First-principles data

ScSbTi4O11 (Cm) by r2SCAN (remark: doubtful: the cell and its end members may not have kept one structure) → energy of mixing ΔE_mix (reference states: Sc2Ti4O11 and Sb2Ti4O11, both in space group C2/m) 15.56 meV atom⁻¹